Simulation summary

Task: estimate the DFT (r2SCAN) result for GaLu<sub>3</sub>Se<sub>2</sub> [Immm].
Answer: electronic density of states at the Fermi level N(E<sub>F</sub>) 0.18 per eV per atom

Task: estimate the DFT (r2SCAN) result for Hf<sub>3</sub>MnN<sub>4</sub> [I4/mmm].
Answer: electronic density of states at the Fermi level N(E<sub>F</sub>) 0.21 per eV per atom

Q: What does DFT (r2SCAN) give for AuLa<sub>2</sub>O<sub>2</sub> [I4/mmm]?
A: The electronic density of states at the Fermi level N(E<sub>F</sub>) is 0.28 per eV per atom.

Task: estimate the DFT (r2SCAN) result for fcc Ho.
Answer: electronic density of states at the Fermi level N(E<sub>F</sub>) 1.36 per eV per atom